DFT results

Task: estimate the HLE16 result for Na2MnBr2Cl2 [Pmm2] (remark: doubtful).
Answer: mean electron mass 5.01 m_e

Q: What does r²SCAN+D3(BJ) give for Bi2PoSe2 [R3m]?
A: The mean electron mass is 0.15 m_e.

Q: What does r²SCAN+rVV10 give for GaAlPSb [Cm]?
A: The mean electron mass is 0.23 m_e.

Task: estimate the DFT-r2SCAN result for CaAu2GeS4 [I222].
Answer: mean electron mass 0.33 m_e

Task: estimate the r²SCAN+D3(BJ) result for Cs2PdTe2 [Pbam].
Answer: mean electron mass 0.65 m_e

Q: What does r²SCAN+rVV10 give for an isolated sheet of aluminium trichloride [R-3] (2 layers)?
A: The mean electron mass is 1.38 m_e.

Task: estimate the r²SCAN+D3(BJ) result for a sheet of TeSe2 [C2/m] (3 layers).
Answer: mean electron mass 0.25 m_e

Q: What does DFT-r2SCAN give for BaPbMgF6 [Cmcm]?
A: The mean electron mass is 0.81 m_e.